PET-MAD, in a cluster expansion on structures that the potential relaxed and DFT didn't predicts that BiIn2Te3 (space group Immm) (pair: Bi In) has a cluster-expansion antisite content at 1000 K based on a machine-learning force field of 66.7 % and a chemical ordering energy from a cluster expansion fitted to a machine-learning potential of 3 meV per atom.
PET-MAD, in a cluster expansion on structures that the potential relaxed and DFT didn't gives ScHf$_3$N$_4$ (space group Pm$\bar{3}$m) (pair: Hf Sc) a cluster-expansion antisite content at 1000 K based on a machine-learning force field of 75 % and a chemical ordering energy from a cluster expansion fitted to a machine-learning potential of 0.0 meV per atom.